optB88-vdW predicts that LiZrTa(10-10) surface [P63/mmc] (12.4-Å-thick slab) has a calculated band gap of 0.00 eV.
HSE06 gives Sr6SnPbO2 [Fm-3m] a calculated band gap of 0.20 eV.
PBE gives Mg4Ge2SnSiN8 [P1] a calculated band gap of 2.46 eV.
LDA gives cubic perovskite CsPbI3 a calculated band gap of 1.31 eV.
HSEsol gives YAl2N3 [P-3m1] a calculated band gap of 1.64 eV.
vdW-DF gives an isolated sheet of O1-NiO2 (thickness of 2 layers) a calculated band gap of 0.94 eV.
PBEsol gives the (100) surface of Si5C [Imm2] (3.5 Å film) a calculated band gap of 0.84 eV.
HSE06@PBE predicts that Cd2SeS [P-4m2] has a calculated band gap of 1.62 eV.